PET-OMat-S (machine-learned potential) predicts that tetragonal CaPb4Te5 in I4/m, no. 87 has a stiffness matrix element C44 of 11.06 GPa, a ν (Hill average) of 0.286, a speed of sound (longitudinal, polycrystalline) of 3.018 km s⁻¹, an isotropic aggregate V_S of 1.651 km s⁻¹ and a θ_D^el of 167.5 K.

PBEsol+DMFT gives orthorhombic Mn3Sb in Cmcm, no. 63 a max. long-lived d moment (PM state) of 3.724 Bohr magnetons and a maximum instantaneous local moment of a d shell of 3.825 Bohr magnetons.

TM predicts that orthorhombic Nb5W in Cmmm, no. 65 has a density of states N(E) averaged over approximately E_F ± 0.2 eV of 1.240 states/eV per atom.

r2SCAN+rVV10 predicts that rhombohedral PtSe in R-3m, no. 166 has a volume of 19.6 Å³/atom.

DFT (PBEsol) predicts that PbCdSnS3 in Imm2 has a volume of 23.1 Å³/atom.

PBEsol+DMFT predicts that ScMnPt2 in P4/mmm has a calculated band gap of 0.00 eV.

PBEsol+DMFT gives rhombohedral Ir4Mn in R-3m, no. 166 (remark: not the ground state) a max. long-lived d moment (PM state) of 3.275 Bohr magnetons and a maximum instantaneous local moment of a d shell of 3.517 Bohr magnetons.

rev-vdW-DF2 gives Bi2Se in P-3m1 (+0.75% shear strain between [11-20] and [1-100]) a strain energy of 0.148 meV atom⁻¹ and a shear stress of 0.199 GPa.